First-principles data

Formula & Symmetry & Functional & Result \\
\hline
Y2Mn2Ge2C & C2/m & r2SCAN+SOC & magnetocrystalline anisotropy coefficient 0.085 MJ/m³; MAE 0.032 meV per magnetic atom \\
FePd$_2$Te$_2$ & Ibam & r2SCAN+SOC & magnetocrystalline anisotropy coefficient 0.27 MJ/m³; MAE 0.19 meV per magnetic atom; μ₀H_K 2.2 T \\
Fe$_2$PdPt$_4$Cu & P4mm & r2SCAN+SOC & magnetocrystalline anisotropy coefficient 5.42 MJ/m³; MAE 1.9 meV per magnetic atom; μ₀H_K 17 T; magnetic hardness parameter κ 3.24; BH_max limit 129 kJ/m³ \\
MgScVO4 & C2/m & r2SCAN+SOC & magnetocrystalline anisotropy coefficient 0.088 MJ/m³; MAE 0.044 meV per magnetic atom \\
ScMnPt$_6$ & P4/mmm & r2SCAN+SOC & magnetocrystalline anisotropy coefficient -0.95 MJ/m³; MAE -0.73 meV per magnetic atom \\
V5Fe4Co & P4/mmm & r2SCAN+SOC & magnetocrystalline anisotropy coefficient 0.13 MJ/m³; MAE 0.010 meV per magnetic atom \\
V2Ni9As & P4/mmm & r2SCAN+SOC & magnetocrystalline anisotropy coefficient 0.19 MJ/m³; MAE 0.052 meV per magnetic atom \\
HfCoRu$_2$C & P4/mmm & r2SCAN+SOC & magnetocrystalline anisotropy coefficient 0.23 MJ/m³; MAE 0.090 meV per magnetic atom; μ₀H_K 2.7 T; magnetic hardness parameter κ 2.49; BH_max limit 9 kJ/m³ \\
Sc6Fe2Ga & Immm & r2SCAN+SOC & magnetocrystalline anisotropy coefficient 0.022 MJ/m³; MAE 0.012 meV per magnetic atom \\
BaMn(CO$_3$)F$_2$ & P6$_3$/m & r2SCAN+SOC & magnetocrystalline anisotropy coefficient 0.043 MJ/m³; MAE 0.028 meV per magnetic atom \\
FeZnGe & Pmmm & r2SCAN+SOC & magnetocrystalline anisotropy coefficient 0.20 MJ/m³; MAE 0.059 meV per magnetic atom \\
CoPd$_2$ & I4/mmm & r2SCAN+SOC & magnetocrystalline anisotropy coefficient 2.15 MJ/m³; MAE 0.56 meV per magnetic atom; μ₀H_K 7.0 T; magnetic hardness parameter κ 2.12; BH_max limit 120 kJ/m³ \\
TaFeB$_3$ & Cmcm & r2SCAN+SOC & magnetocrystalline anisotropy coefficient 0.16 MJ/m³; MAE 0.045 meV per magnetic atom \\
BiAlIrO$_6$ & P-31c & r2SCAN+SOC & magnetocrystalline anisotropy coefficient 15.2 MJ/m³; MAE 10 meV per magnetic atom \\
Sc$_6$Co$_5$Pd & Cmmm & r2SCAN+SOC & magnetocrystalline anisotropy coefficient 0.018 MJ/m³; MAE 0.0044 meV per magnetic atom \\
Ni$_2$Pd$_3$Zn & Cmmm & r2SCAN+SOC & magnetocrystalline anisotropy coefficient 0.53 MJ/m³; MAE 0.13 meV per magnetic atom; μ₀H_K 4.1 T; magnetic hardness parameter κ 2.52; BH_max limit 21 kJ/m³ \\
Nb2CoIr5 & Amm2 & r2SCAN+SOC & magnetocrystalline anisotropy coefficient 0.42 MJ/m³; MAE 0.30 meV per magnetic atom \\
Na$_4$Sc$_3$CrSe$_8$ & R-3m & r2SCAN+SOC & magnetocrystalline anisotropy coefficient 0.0030 MJ/m³; MAE 0.0068 meV per magnetic atom \\
Hf2MoCo & Fm-3m & r2SCAN+SOC & magnetocrystalline anisotropy coefficient 3.54 MJ/m³; MAE 1.5 meV per magnetic atom \\
Li$_6$Ru$_2$O$_7$ & P-1 & r2SCAN+SOC & magnetocrystalline anisotropy coefficient 1.88 MJ/m³; MAE 0.82 meV per magnetic atom; μ₀H_K 14 T; magnetic hardness parameter κ 4.59; BH_max limit 22 kJ/m³ \\
Ca$_3$YCo$_8$P$_8$ & P4/mmm & r2SCAN+SOC & magnetocrystalline anisotropy coefficient -0.37 MJ/m³; MAE -0.080 meV per magnetic atom \\
CoCuZnGa & P4mm & r2SCAN+SOC & magnetocrystalline anisotropy coefficient 0.27 MJ/m³; MAE 0.083 meV per magnetic atom \\
Nb$_2$CrFe & P4/mmm & r2SCAN+SOC & magnetocrystalline anisotropy coefficient 0.24 MJ/m³; MAE 0.044 meV per magnetic atom; μ₀H_K 2.5 T; magnetic hardness parameter κ 2.26; BH_max limit 12 kJ/m³ \\
Mn$_2$CoInC & P4/mmm & r2SCAN+SOC & magnetocrystalline anisotropy coefficient -0.51 MJ/m³; MAE -0.068 meV per magnetic atom \\
HfCr$_4$Al & F-43m & r2SCAN+SOC & magnetocrystalline anisotropy coefficient 0.53 MJ/m³; MAE 0.076 meV per magnetic atom \\
Zr$_2$TiCo$_3$ & Imma & r2SCAN+SOC & magnetocrystalline anisotropy coefficient 0.044 MJ/m³; MAE 0.0085 meV per magnetic atom \\
YCo$_2$Zn$_{10}$ & Fmmm & r2SCAN+SOC & magnetocrystalline anisotropy coefficient 0.097 MJ/m³; MAE 0.057 meV per magnetic atom \\
CoNbTe2 & Cmce & r2SCAN+SOC & magnetocrystalline anisotropy coefficient 0.39 MJ/m³; MAE 0.22 meV per magnetic atom \\
Sc$_2$FeCuC & P4/mmm & r2SCAN+SOC & magnetocrystalline anisotropy coefficient -0.11 MJ/m³; MAE -0.053 meV per magnetic atom \\
FeNi$_3$Al & C2/m & r2SCAN+SOC & magnetocrystalline anisotropy coefficient 0.26 MJ/m³; MAE 0.030 meV per magnetic atom; μ₀H_K 0.82 T; magnetic hardness parameter κ 0.72; BH_max limit 126 kJ/m³ \\
Mn$_2$Al$_5$ & C2/m & r2SCAN+SOC & magnetocrystalline anisotropy coefficient 0.17 MJ/m³; MAE 0.053 meV per magnetic atom \\
Ti$_3$Co$_2$In$_3$ & P-62m & r2SCAN+SOC & magnetocrystalline anisotropy coefficient -0.42 MJ/m³; MAE -0.17 meV per magnetic atom \\